A substitutional Au impurity at the In site in cubic In2O3 (charge +1, spin 1/2, on the In site with 6 O at a mean 2.18 Å, about Ci symmetry, nucleus: In with 6 O at 2.12 to 2.28 Å, 3.38 Å from the atom with the most spin, mean of 2 alike) was studied in HSE06 (remark: this charge is never the stable one; the isotropic part lacks core polarization), where its principal ¹¹⁵In hyperfine value (smallest in size) equals -51.9 MHz, its principal ¹¹⁵In hyperfine value (middle in size) equals -53.4 MHz and its principal ¹¹⁵In hyperfine value (largest in size) equals -55.3 MHz.